Computed values

crystal; symmetry; measured; method; calculated band gap [eV]
Cu2Ni3S4; P-43m, No. 215; -; r²SCAN+rVV10; 0.00
delafossite copper(I) ferrite; -; band gap = 1.5 eV (p-type); r²SCAN+U+rVV10; 0.91
Lu2NiO4; P-1, No. 2; -; r²SCAN+U; 2.40
KTaS4; P1; -; HSEsol; 2.04